Calculated properties

## interstitial O near the SiO2/Si(111) interface, 9.0 Å into the Si from interface 2, bonded to 2 Si at charge 0
TASK results
remark: one site in one model; shallow levels aren't counted
stable charge q for E_V ≤ E_F ≤ E_C of Si: 0.00 e